Calculated properties

Q: What does PBEsol give for Eu4STe3 [C2/m]?
A: The average of the 6 shortest interatomic distances from the Eu site is 3.116 Å.